Calculated properties

Formula & Space group & System & experiment & Theory & Remark & Result \\
\hline
ScHf$_5$N$_6$ & C2/m & neutral hafnium vacancy (VHf) (site 1 of 3), 36 atoms per supercell & - & DFT-PBEsol & - & near-Fermi-level density of states (DOS, window half-width ≈ 0.4 eV) 0.205 states/eV per atom \\
CaMgSbI & R-3m & - & - & r2SCAN+D3(BJ)-ATM+SOC & - & formation enthalpy -1.3 eV per atom \\
(010)-oriented Nb$_5$Mo surface & Cmmm & d$_{slab}$ = 20.5 Å & - & DFT-PBEsol & - & workfunction 4.6 eV \\
(010)-oriented Sr$_2$Cu$_2$HfSe$_5$ surface & C2/m & d$_{slab}$ = 8.0 Å & - & DFT-PBEsol & - & ionization potential (IP) 4.6 eV \\
ordered Hf$_{0.5}$Zr$_{0.5}$NiGe$_2$ & P4mm & manganese substituting for nickel (MnNi), on 1 of 8 sublattice sites & - & DFT-PBEsol & - & near-Fermi-level density of states (DOS, window half-width ≈ 0.4 eV) 0.602 states/eV per atom \\
molybdenum ditelluride & P6$_3$mc & free-standing 2D crystal, layer count 2 & MoTe2 (phase not stated): optical gap 1.1 eV (monolayer, A-exciton energy) & HISS & - & theoretical VBM–CBM gap 1.5 eV \\
Mg$_4$IrPtAl$_2$ & P$\bar{6}$m2 & - & - & BLYP & - & near-Fermi-level density of states (DOS, window half-width ≈ 0.4 eV) 0.438 states/eV per atom \\
NbW$_4$S$_{10}$ & Cm & free-standing 2D crystal, 1 layer thick & - & HSE06+D3(BJ) & doubtful: it includes the strain energy of another functional's geometry & formation enthalpy -0.9 eV per atom \\
SrHgGeSe$_4$ & Ama2 & phosphorus substituting for selenium (PSe) (site 1 of 3), on 1 of 16 sublattice sites & - & DFT-PBEsol & doubtful: the cell isn't fully relaxed & total spin magnetic moment of the cell 0.334 μB; maximum atom-resolved spin moment 0.111 μB \\
(100)-oriented TiRh$_2$Al surface & I4/mmm & d$_{slab}$ = 4.1 Å & - & HISS & - & workfunction 4.4 eV \\
Sc$_4$Mo$_4$B$_3$C$_3$ & P$\bar{1}$ & - & - & DFT-r2SCAN & - & average nearest-neighbor distance around B (CN = 2) 2.116 Å \\
(110)-oriented Sc$_3$Zn$_2$Ga surface & P4/mmm & d$_{slab}$ = 9.3 Å & - & SevenNet-l3i5 (machine-learned potential) & - & surface energy σ 0.9 J m-2 \\
Pd$_6$Ga$_6$Al$_2$Cd & R$\bar{3}$ & - & - & optPBE-vdW & - & theoretical VBM–CBM gap 0.0 eV \\
Ca$_2$Ni$_3$AgSb$_4$ & P$\bar{4}$m2 & - & - & r2SCAN+SOC & - & near-Fermi-level density of states (DOS, window half-width ≈ 0.4 eV) 0.465 states/eV per atom \\
(001)-oriented SrAgCrTe$_3$ surface & P2$_1$/m & d$_{slab}$ = 9.4 Å & - & HSEsol & - & maximum atom-resolved spin moment 3.647 μB \\
(010)-oriented Ca$_2$AlSi surface & Amm2 & d$_{slab}$ = 6.6 Å & - & r2SCAN+D3(BJ)-ATM & - & near-Fermi-level density of states (DOS, window half-width ≈ 0.2 eV) 0.554 states/eV per atom \\
MnCo$_5$Zn$_2$ & I4/mmm & - & - & DFT-PBEsol & - & formation enthalpy 0.0 eV per atom \\
MgRh$_2$Al & P4/mmm & - & - & MS-B86bl & - & near-Fermi-level density of states (DOS, window half-width ≈ 0.4 eV) 0.297 states/eV per atom \\
(010)-oriented ordered Ga$_{0.2}$Al$_{0.8}$P$_{0.4}$Sb$_{0.6}$ surface & Cm & d$_{slab}$ = 4.2 Å & - & r2SCAN+rVV10 & - & E$_{vac}$ − E$_{CBM}$ 3.7 eV \\
monoclinic barium bismuthate & C2/m & molybdenum substituting for bismuth (MoBi) (site 1 of 2), on 1 of 6 sublattice sites & - & DFT-PBEsol & - & near-Fermi-level density of states (DOS, window half-width ≈ 0.4 eV) 0.102 states/eV per atom \\
In$_3$PAs$_2$ & P3m1 & neutral indium vacancy (VIn) (site 6 of 6), 48 atoms per supercell & - & DFT-HSE06 & - & theoretical occupied-unoccupied gap 0.000 eV; maximum atom-resolved spin moment 0.108 μB \\
Ga$_3$AlN$_3$As & Cm & neutral interstitial fluorine atom ($\mathrm{F_{i}}$), 32 atoms per supercell & - & DFT-HSE06 & - & near-Fermi-level density of states (DOS, window half-width ≈ 0.4 eV) 0.045 states/eV per atom \\
Ir$_2$Pd$_2$CoNi$_3$Si$_4$ & Fmm2 & - & - & r2SCAN+rVV10 & - & near-Fermi-level density of states (DOS, window half-width ≈ 0.4 eV) 0.484 states/eV per atom; enthalpy of mixing ΔH$_{mix}$ from the P4mm end members IrPdNi$_2$Si$_2$ and IrPdCo$_2$Si$_2$ 2.172 meV per atom \\
CoNi$_2$Cu$_2$Al$_5$ & P4mm & - & - & optPBE-vdW & doubtful & spin polarization around the Fermi energy 1.79 % \\
Ti2WB2 & P4/mbm & (100) surface, 6.0 Å film & - & r2SCAN+D3(BJ)-ATM & - & near-Fermi-level density of states (DOS, window half-width ≈ 0.2 eV) 0.632 states/eV per atom \\
RhNi$_4$CuAl$_6$ & Amm2 & neutral copper-on-nickel antisite (CuNi) (site 2 of 4), 24-atom supercell, elemental reference states & - & DFT-HSE06 & doubtful: it includes the strain energy of another functional's geometry & E$_f$ 1.0 eV \\
Y$_3$CoTe & P2$_1$/m & - & - & BEEF-vdW & - & near-Fermi-level density of states (DOS, window half-width ≈ 0.4 eV) 0.951 states/eV per atom \\
ordered In$_{0.25}$Ga$_{0.75}$As$_{0.25}$Sb$_{0.75}$ & R3m & neutral indium-on-antimony antisite (InSb) (next to 3 Ga and 1 In), 32-atom supercell, elemental reference states & - & DFT-r2SCAN & - & E$_f$ 1.4 eV \\
K2InBiCl6 & R3 & neutral K interstitial, 30-atom cell & - & DFT-HSE06 & - & theoretical widest band gap in the vicinity of the Fermi level 2.194 eV; theoretical occupied-unoccupied gap 0.000 eV; total spin magnetic moment of the cell 1 μB; maximum atom-resolved spin moment 0.435 μB \\
strontium scandate & Fd$\bar{3}$m & neutral scandium vacancy (VSc), 56 atoms per supercell & - & r2SCANh & doubtful & total spin magnetic moment of the cell 3 μB \\
NaErCl$_4$ & P2/c & - & - & DFT-PBEsol & - & volume 27 Å^3/atom \\
HfZrAsP & P63mc & Sb substituting for P, 1 in 8 & - & r2SCAN+SOC & - & near-Fermi-level density of states (DOS, window half-width ≈ 0.4 eV) 0.285 states/eV per atom \\